Ag3Pt in Pm-3m, cubic | SCAN | density of states N(E) averaged over approximately EF ± 0.4 eV: 0.323 states/eV per atom
orthorhombic B2Ru, Ga replacing B, 12.5% Ga-doped | TM | density of states N(E) averaged over approximately EF ± 0.4 eV: 0.271 states/eV per atom
Sr2RuRhGe2 in P-4m2, neutral Ru vacancy, 24-atom cell | HISS | density of states N(E) averaged over approximately EF ± 0.4 eV: 0.440 states/eV per atom
Ga2SnBi2 in I4/mmm, Pb substituting for Sn, 1 in 5 | LDA | density of states N(E) averaged over approximately EF ± 0.4 eV: 0.533 states/eV per atom